Q: What does PBEsol on HSE06 geometries give for a Si dangling bond (backed by three C) with added SH (charge 0; 0.8 Å into the amorphous SiO2 from the interface at the Si face (0001) of 4H-SiC; nearest its centre are S at 0.8 Å, H at 1.3 Å and Si at 1.7 Å) in a stack of 4H-SiC/SiO2 heterostructure formed on the polar faces (remark: atoms' shifts narrowly missed their lab check; one small model of the interface)?
A: The initial-state Si 2p BE with the defect minus that without it, for one atom 4.6 Å from the defect center is 0.10 eV.

Task: estimate the PBEsol on HSE06 geometries result for a Si dangling bond (backed by three Si, a centre of the Pb family) (charge +1; 2.0 Å into the Si from the interface; nearest its centre are Si at 0.0 Å, Si at 2.3 Å and Si at 2.3 Å) in a stack of SiO2 on (111) silicon (model 2) (remark: atoms' shifts narrowly missed their lab check; one small model of the interface).
Answer: initial-state Si 2p BE with the defect minus that without it, for one atom 0.0 Å from the defect center 1.34 eV, defect-induced initial-state Si 2p binding-energy shift averaged over 3 atoms 2.3 Å from the defect center 0.56 eV, defect-induced initial-state Si 2p binding-energy shift averaged over 2 atoms 3.4 Å from the defect center 0.45 eV, initial-state Si 2p BE with the defect minus that without it, for one atom 3.6 Å from the defect center 0.44 eV, initial-state Si 2p BE with the defect minus that without it, for one atom 3.7 Å from the defect center 0.35 eV and initial-state Si 2p BE with the defect minus that without it, for one atom 3.8 Å from the defect center 0.37 eV